Computed values

* Zr6GeSb2 (P31m), neutral point defect V_Sb, supercell size: 27 atoms, reference: pure elements: r2SCAN meta-GGA formation energy 4.40 eV